{"formula": "orthorhombic SrPdP (strontium palladium phosphide)", "sg": "No. 38", "xc": "LDA", "mean density of states in a window of roughly ±0.4 eV centred on EF [states/eV per atom]": 0.494}
{"formula": "MgAlB4", "sg": "P6/mmm", "case": "Sn substituting for Al, 1 in 4", "xc": "LDA", "mean density of states in a window of roughly ±0.4 eV centred on EF [states/eV per atom]": 0.104}
{"formula": "rhombohedral ordered Zr0.5Ti0.5As", "sg": "No. 160", "case": "v(Ti)^0 defect, simulation box of 28 atoms", "xc": "PBEsol", "mean density of states in a window of roughly ±0.4 eV centred on EF [states/eV per atom]": 0.436}
{"formula": "tetragonal SrPtAl2Si (strontium platinum aluminum silicide)", "sg": "No. 107", "xc": "vdW-DF", "mean density of states in a window of roughly ±0.4 eV centred on EF [states/eV per atom]": 0.343}
{"formula": "monoclinic MnPt5 intermetallic", "sg": "No. 12", "case": "Pt(Mn)^0 defect, simulation box of 36 atoms", "xc": "r2SCAN", "mean density of states in a window of roughly ±0.4 eV centred on EF [states/eV per atom]": 1.033, "spin polarisation near the Fermi level [%]": 3.61, "total spin magnetic moment of the cell [μB]": 4.798, "largest atomic spin magnetic moment [μB]": 4.177}
{"formula": "monoclinic Mo2Ru3Si3Ge2", "sg": "No. 10", "case": "v(Ru)^0 defect (next to 2 Ge, 2 Mo, 4 Ru and 6 Si), simulation box of 30 atoms", "xc": "vdW-DF3-opt2", "mean density of states in a window of roughly ±0.4 eV centred on EF [states/eV per atom]": 0.586}
{"formula": "orthorhombic Ca6Ir6AlGa2 intermetallic", "sg": "No. 71", "xc": "MS1", "mean density of states in a window of roughly ±0.4 eV centred on EF [states/eV per atom]": 0.481}
{"formula": "tetragonal Zr2TiNbN4 (zirconium titanium niobium nitride)", "sg": "No. 99", "xc": "HSE06", "mean density of states in a window of roughly ±0.4 eV centred on EF [states/eV per atom]": 0.299}
{"formula": "tetragonal MgRhZn intermetallic", "sg": "No. 107", "case": "Al(Zn) defect, 1/9 substitution", "xc": "HSE06", "mean density of states in a window of roughly ±0.4 eV centred on EF [states/eV per atom]": 0.221}
{"formula": "MgTi", "sg": "P4/nmm", "xc": "r2SCAN+rVV10", "mean density of states in a window of roughly ±0.4 eV centred on EF [states/eV per atom]": 0.614}